Computed values

When Ru2ScZr2 [Cmcm] is calculated with r2SCAN meta-GGA, the bare conduction-electron plasma energy E_p is 3.83 eV, the smallest eigenvalue of the unscreened plasma frequency tensor is 2.72 eV, the energy of the lowest plasmon mode is 13.34 eV, the total solar absorptance of an opaque surface is 44 %, the daylight transmission at 10 nm thickness is 21 % and the bandwidth of hyperbolic dispersion is 0.00 eV.

When Au2Ga2Ni [P21/m] is calculated with r2SCAN meta-GGA, the bare conduction-electron plasma energy E_p is 5.41 eV, the smallest eigenvalue of the unscreened plasma frequency tensor is 4.25 eV, the energy of the lowest plasmon mode is 11.93 eV, the LSPR quality factor −ε′/ε″ (λ = 633 nm) is 0.38, the total solar absorptance of an opaque surface is 32 % and the daylight transmission at 10 nm thickness is 20 %.

When C3Ta2Zr [Immm] is calculated with r2SCAN meta-GGA, the bare conduction-electron plasma energy E_p is 6.79 eV, the smallest eigenvalue of the unscreened plasma frequency tensor is 6.40 eV, the energy of the lowest plasmon mode is 22.52 eV, the LSPR quality factor −ε′/ε″ (λ = 633 nm) is 0.59, the total solar absorptance of an opaque surface is 40 % and the daylight transmission at 10 nm thickness is 58 %.

When CaSc4Au5 [P4/mmm] is calculated with r2SCAN meta-GGA, the bare conduction-electron plasma energy E_p is 4.85 eV, the smallest eigenvalue of the unscreened plasma frequency tensor is 3.50 eV, the energy of the lowest plasmon mode is 11.74 eV, the LSPR quality factor −ε′/ε″ (λ = 633 nm) is 0.56, the total solar absorptance of an opaque surface is 39 % and the daylight transmission at 10 nm thickness is 56 %.

We ran r2SCAN meta-GGA on Al9Ca2Pt3 [Cmcm] and found that its bare conduction-electron plasma energy E_p is 3.12 eV, its smallest eigenvalue of the unscreened plasma frequency tensor is 2.14 eV, its energy of the lowest plasmon mode is 16.72 eV, its total solar absorptance of an opaque surface is 50 %, its daylight transmission at 10 nm thickness is 16 % and its bandwidth of hyperbolic dispersion is 0.00 eV.

When NiRuP4 [P2/m] is calculated with r2SCAN meta-GGA, the bare conduction-electron plasma energy E_p is 2.94 eV, the smallest eigenvalue of the unscreened plasma frequency tensor is 2.41 eV, the energy of the lowest plasmon mode is 22.12 eV, the total solar absorptance of an opaque surface is 54 %, the daylight transmission at 10 nm thickness is 22 % and the bandwidth of hyperbolic dispersion is 0.00 eV.

We ran r2SCAN meta-GGA on AlCaY2 [Immm] and found that its bare conduction-electron plasma energy E_p is 2.72 eV, its smallest eigenvalue of the unscreened plasma frequency tensor is 1.84 eV, its energy of the lowest plasmon mode is 11.92 eV, its total solar absorptance of an opaque surface is 44 %, its daylight transmission at 10 nm thickness is 30 % and its bandwidth of hyperbolic dispersion is 0.00 eV.

When Al4Au4Y3 [Immm] is calculated with r2SCAN meta-GGA, the bare conduction-electron plasma energy E_p is 4.18 eV, the smallest eigenvalue of the unscreened plasma frequency tensor is 3.30 eV, the energy of the lowest plasmon mode is 14.06 eV, the total solar absorptance of an opaque surface is 43 %, the daylight transmission at 10 nm thickness is 26 % and the bandwidth of hyperbolic dispersion is 0.00 eV.

When Ru4TaTi3 [I4/mmm] is calculated with r2SCAN meta-GGA, the bare conduction-electron plasma energy E_p is 4.43 eV, the energy of the lowest plasmon mode is 10.60 eV, the total solar absorptance of an opaque surface is 44 %, the daylight transmission at 10 nm thickness is 12 %, the bandwidth of hyperbolic dispersion is 0.00 eV and the avg. Im ε_inter for λ from 800 to 2500 nm is 26.

When Ag3LaMg2 [P4/mmm] is calculated with r2SCAN meta-GGA, the bare conduction-electron plasma energy E_p is 5.70 eV, the smallest eigenvalue of the unscreened plasma frequency tensor is 4.54 eV, the energy of the lowest plasmon mode is 9.66 eV, the LSPR quality factor −ε′/ε″ (λ = 633 nm) is 0.77, the total solar absorptance of an opaque surface is 25 % and the daylight transmission at 10 nm thickness is 28 %.

When Si2W2Y [I4/mmm] is calculated with r2SCAN meta-GGA, the bare conduction-electron plasma energy E_p is 4.43 eV, the smallest eigenvalue of the unscreened plasma frequency tensor is 4.31 eV, the energy of the lowest plasmon mode is 19.19 eV, the total solar absorptance of an opaque surface is 45 %, the daylight transmission at 10 nm thickness is 21 % and the bandwidth of hyperbolic dispersion is 0.00 eV.

When Zr3RhIr2 [Immm] is calculated with r2SCAN meta-GGA, the bare conduction-electron plasma energy E_p is 4.34 eV, the smallest eigenvalue of the unscreened plasma frequency tensor is 2.65 eV, the energy of the lowest plasmon mode is 13.04 eV, the total solar absorptance of an opaque surface is 44 %, the daylight transmission at 10 nm thickness is 22 % and the bandwidth of hyperbolic dispersion is 0.00 eV.

When MgPtAuZn [F-43m] is calculated with r2SCAN meta-GGA, the bare conduction-electron plasma energy E_p is 8.36 eV, the energy of the lowest plasmon mode is 14.91 eV, the LSPR quality factor −ε′/ε″ (λ = 633 nm) is 1.6, the total solar absorptance of an opaque surface is 21 %, the daylight transmission at 10 nm thickness is 40 % and the avg. Im ε_inter for λ from 800 to 2500 nm is 22.

We ran r2SCAN meta-GGA on AgAlMg14 [P4/mmm] and found that its bare conduction-electron plasma energy E_p is 6.63 eV, its smallest eigenvalue of the unscreened plasma frequency tensor is 6.46 eV, its energy of the lowest plasmon mode is 11.09 eV, its LSPR quality factor −ε′/ε″ (λ = 633 nm) is 3.1, its total solar absorptance of an opaque surface is 11 % and its daylight transmission at 10 nm thickness is 23 %.

We ran r2SCAN meta-GGA on BMg2 [R3m] and found that its bare conduction-electron plasma energy E_p is 6.02 eV, its smallest eigenvalue of the unscreened plasma frequency tensor is 5.18 eV, its energy of the lowest plasmon mode is 5.16 eV, its LSPR quality factor −ε′/ε″ (λ = 633 nm) is 1.2, its total solar absorptance of an opaque surface is 17 % and its daylight transmission at 10 nm thickness is 23 %.

When Sr2Ca2Pd15 [R-3m] is calculated with r2SCAN meta-GGA, the bare conduction-electron plasma energy E_p is 3.01 eV, the smallest eigenvalue of the unscreened plasma frequency tensor is 2.84 eV, the energy of the lowest plasmon mode is 7.27 eV, the LSPR quality factor −ε′/ε″ (λ = 633 nm) is 0.30, the total solar absorptance of an opaque surface is 39 % and the daylight transmission at 10 nm thickness is 28 %.

When GaSr5Zn4 [P4/mmm] is calculated with r2SCAN meta-GGA, the bare conduction-electron plasma energy E_p is 4.51 eV, the smallest eigenvalue of the unscreened plasma frequency tensor is 4.02 eV, the energy of the lowest plasmon mode is 9.64 eV, the LSPR quality factor −ε′/ε″ (λ = 633 nm) is 0.62, the total solar absorptance of an opaque surface is 32 % and the daylight transmission at 10 nm thickness is 38 %.

When Ca4Ga5La [P4/mmm] is calculated with r2SCAN meta-GGA, the bare conduction-electron plasma energy E_p is 5.13 eV, the smallest eigenvalue of the unscreened plasma frequency tensor is 4.49 eV, the energy of the lowest plasmon mode is 11.32 eV, the LSPR quality factor −ε′/ε″ (λ = 633 nm) is 0.65, the total solar absorptance of an opaque surface is 34 % and the daylight transmission at 10 nm thickness is 29 %.

We ran r2SCAN meta-GGA on RhIrCuSn [F-43m] and found that its bare conduction-electron plasma energy E_p is 5.41 eV, its energy of the lowest plasmon mode is 19.01 eV, its LSPR quality factor −ε′/ε″ (λ = 633 nm) is 0.10, its total solar absorptance of an opaque surface is 43 %, its daylight transmission at 10 nm thickness is 27 % and its avg. Im ε_inter for λ from 800 to 2500 nm is 22.

We ran r2SCAN meta-GGA on Cu2Ga2Mg7 [C2/m] and found that its bare conduction-electron plasma energy E_p is 5.25 eV, its smallest eigenvalue of the unscreened plasma frequency tensor is 4.81 eV, its energy of the lowest plasmon mode is 12.24 eV, its LSPR quality factor −ε′/ε″ (λ = 633 nm) is 1.2, its total solar absorptance of an opaque surface is 20 % and its daylight transmission at 10 nm thickness is 18 %.

When Nb3V3Rh2 [R32] is calculated with r2SCAN meta-GGA, the bare conduction-electron plasma energy E_p is 3.63 eV, the energy of the lowest plasmon mode is 10.64 eV, the LSPR quality factor −ε′/ε″ (λ = 633 nm) is 0.24, the total solar absorptance of an opaque surface is 32 %, the daylight transmission at 10 nm thickness is 11 % and the bandwidth of hyperbolic dispersion is 0.00 eV.

When CoRu [Pmma] is calculated with r2SCAN meta-GGA, the bare conduction-electron plasma energy E_p is 5.01 eV, the smallest eigenvalue of the unscreened plasma frequency tensor is 4.29 eV, the energy of the lowest plasmon mode is 10.36 eV, the LSPR quality factor −ε′/ε″ (λ = 633 nm) is 0.25, the total solar absorptance of an opaque surface is 27 % and the daylight transmission at 10 nm thickness is 8 %.

When La4NiGa3 [Pmm2] is calculated with r2SCAN meta-GGA, the bare conduction-electron plasma energy E_p is 2.39 eV, the smallest eigenvalue of the unscreened plasma frequency tensor is 2.18 eV, the energy of the lowest plasmon mode is 12.01 eV, the LSPR quality factor −ε′/ε″ (λ = 633 nm) is 0.07, the total solar absorptance of an opaque surface is 42 % and the daylight transmission at 10 nm thickness is 21 %.

When Ti2BC [Cmcm] is calculated with r2SCAN meta-GGA, the bare conduction-electron plasma energy E_p is 3.77 eV, the smallest eigenvalue of the unscreened plasma frequency tensor is 3.08 eV, the energy of the lowest plasmon mode is 11.95 eV, the total solar absorptance of an opaque surface is 50 %, the daylight transmission at 10 nm thickness is 23 % and the bandwidth of hyperbolic dispersion is 0.00 eV.